First-principles data

PBE0-D3(BJ)//ωB97X-D3(BJ) gives the dissociation of an isolated AlH$_{2}$(NH$_{3}$) molecule into AlH(NH$_{3}$) and H⁻ upon capture of a free electron (remark: not checked against measurements) a minimum energy thermochemically required for the reaction at 0 K of 1.95 eV. r2SCAN-D4//ωB97X-D3(BJ) predicts that the gas-phase dissociative ionization e⁻ + SbH2(OiPr) → SbH2⁺ + OiPr + 2 e⁻ (remark: not checked against measurements) has a minimum energy thermochemically required for the reaction at 0 K of 11.44 eV. B2GP-PLYP-D3(BJ)//ωB97X-D3(BJ) predicts that the reaction MnOBr$_{2}$(g) + e⁻ → MnBr$_{2}$⁺(g) + O(g) + 2e⁻ (remark: not checked against measurements; spin-contaminated) has a minimum energy thermochemically required for the reaction at 0 K of 11.94 eV. r2SCAN-D4//ωB97X-D3(BJ) gives the gas-phase dissociative ionization e⁻ + HfCl(OH)3 → Hf(OH)3 + Cl⁺ + 2 e⁻ (remark: not checked against measurements) a minimum energy thermochemically required for the reaction at 0 K of 18.39 eV. r2SCAN-D4//ωB97X-D3(BJ) predicts that the reaction CH$_{3}$CF$_{2}$CH$_{3}$(g) + e⁻ → CH$_{3}$CF$_{2}$⁺(g) + CH$_{3}$(g) + 2e⁻ (parent molecule: 2,2-difluoropropane) has a minimum energy thermochemically required for the reaction at 0 K of 11.48 eV. PBE0-D3(BJ)//ωB97X-D3(BJ) predicts that the gas-phase dissociative ionization e⁻ + C6F14 → n-C4F9 + C2F5⁺ + 2 e⁻ (parent molecule: perfluorohexane) has a minimum energy thermochemically required for the reaction at 0 K of 12.65 eV. CCSD(T)//ωB97X-D3(BJ) predicts that the gas-phase ion-pair formation e⁻ + BMeF → BF⁺ + CH3⁻ + e⁻ (remark: not checked against measurements) has a minimum energy thermochemically required for the reaction at 0 K of 13.04 eV. r2SCAN-D4//ωB97X-D3(BJ) predicts that the polar dissociation of an isolated NiOCl molecule to NiCl⁺ and O⁻ by electron impact (remark: not checked against measurements) has a minimum energy thermochemically required for the reaction at 0 K of 11.59 eV.